DFT results

Formula & Case & Functional & Change Δp in the outward component of the cell's electric dipole moment from the starting surface to the final state with products adsorbed [e Å] \\
\hline
α-cristobalite SiO2(101) at a single-silanol coverage of 4.9 groups/nm² & etch step (*O)3SiF + H2O(g) → (*O)2SiF(OH) + *OH (H2O breaking the Si-O back bond; biaxially strained by -2%), 1.57 nm² cell & r2SCAN+rVV10 & 0.25 \\